| crystal | symmetry | system | theory | work function [eV] |
|---|---|---|---|---|
| Cu9Nb8O24 | C2/m | (11-2) surface | r2SCAN meta-GGA | 4.33 |
| (1 1 2) orthorhombic Co5 Ge1 surface | Cmme | - | r2SCAN meta-GGA | 4.62 |